Simulation summary

Formula & Space group & Case & Theory & Result \\
\hline
NaAgF$_{2}$ & P6$_{3}$/mmc & $\mathrm{V_{Ag}}^{×}$, 32-atom cell, from the pure elements & SevenNet-0 (machine-learned potential) & energy of formation 0.5 eV \\
TiPd & - & (010) film, about 11 Å thick (on the ordered crystal's own axes), with Au for the outermost Pd & BEEF-vdW & near-Fermi-level density of states (DOS, window half-width ≈ 0.2 eV) 1.401 states/eV per atom \\
CaScZnGa & - & slab cut parallel to the (110) plane, about 7 Å thick, with La for the outermost Ca & HSE06 & near-Fermi-level density of states (DOS, window half-width ≈ 0.2 eV) 0.557 states/eV per atom \\
AcTlSe2 & R-3m & - & PBEsol & bulk elastic modulus 38 GPa \\
BaCoSi$_{2}$ & - & slab cut parallel to the (100) plane, about 10 Å thick (on the ordered crystal's own axes) & PBEsol & WF 3.2 eV \\
LaZr2Sn & Cmcm & (001) surface, 6.6 Å film & HISS & near-Fermi-level density of states (DOS, window half-width ≈ 0.2 eV) 0.956 states/eV per atom \\
TeAsI & C2/m & $\mathrm{V_{As}}^{×}$, 36-atom cell & HSE06+D3(BJ) & computed maximum bandgap in the neighbourhood of the Fermi energy 0.584 eV; computed E$_{LUMO}$ − E$_{HOMO}$ 0.260 eV; maximum spin magnetic moment on a single atom 0.401 μB \\
Fe8N & I4/mmm & (101) surface, 4.1 Å film & r2SCAN & WF 4.7 eV \\